Computed values

formula	theory	remark	forward activation barrier from the adsorbed reactant [eV]
dissociation of adsorbed SiF$_{4}$ into adsorbed SiF$_{3}$ and F on Mo(321)	RPBE//rev-vdW-DF2	the saddle is mainly another motion than the bond's breaking; the reactant is unbound in this method, so this means little	0.26